Computed values

formula	system	functional	remark	In 3d core-level binding energy shift relative to the In average in the defect-free film [eV]
amorphous InGaZnO₄ (a-InGaZnO₄)	In atom (neighbours O at 2.04, 2.07, 2.12, 2.20 and 2.33 Å; nearest metal Zn at 3.24 Å), defect-free, melt-quenched sample 6	LAK ΔSCF on r2SCAN geometries	not checked against measurements; a learned potential made the glass	-0.32